amorphous Si-B-Na-Al-O (cation ratio Si:B:Na:Al = 50:22:18:10) was studied in r2SCAN+rVV10 (remark: a learned potential made the glass), where its average Born effective charge of Al equals 2.58 e, its average Born effective charge of B equals 2.14 e, its average Born effective charge of Na equals 1.10 e, its average Born effective charge of O equals -1.58 e and its average Born effective charge of Si equals 3.10 e.